{"compound": "monoclinic MgHgI₄", "space_group": "P2₁/m, #11", "method": "DFT (LDA)", "electron effective mass [electron masses]": 0.27}